First-principles data

| Compound | Symmetry | Case | Theory | Remark | Result |
|---|---|---|---|---|---|
| BiCl5Cs2 | #107 | neutral interstitial Cl (Cl_i), 32 atoms per supercell | PBEsol | - | calculated largest gap near E_F 2.910 eV; calculated ε(lowest unoccupied) − ε(highest occupied) 0.097 eV |
| Al2C3W5 | #166 | - | r2SCAN | doubtful: the cell's symmetry or starting geometry may have kept it from a lower structure | lattice parameter a 3.014 angstrom; unit cell dimension c 48.53 angstrom |
| Ba2CI2N2 | #12 | (010) facet, 7.1-Å-thick slab | HISS | - | calculated energy band gap 4.48 eV |
| HfPt2S3Se3 | - | freestanding sheet | HSE06 | - | calculated largest gap near E_F 1.507 eV; calculated ε(lowest unoccupied) − ε(highest occupied) 1.507 eV |
| HfRu3Zr2 | #164 | - | r2SCAN+rVV10+SOC | - | electronic DOS in a window of about ±0.4 eV centered on the Fermi energy 0.275 states/eV per atom |
| AlB2-type BaGa2 | #191 | (11-20) facet, 4.4-Å-thick slab | PBEsol | - | E_vac − E_F 2.79 eV |
| MoNb2ReSe8 | #25 | In on the Mo site (InMo), 1 of 4 replaced | r2SCAN+rVV10 | - | electronic DOS in a window of about ±0.4 eV centered on the Fermi energy 0.438 states/eV per atom |
| As4BeCdGe2 | #82 | neutral Ge-on-As antisite defect (GeAs), 32-atom supercell, elemental reference states | HSE06 | doubtful: it includes the strain energy of another functional's geometry | defect formation enthalpy ΔH_f 1.27 eV |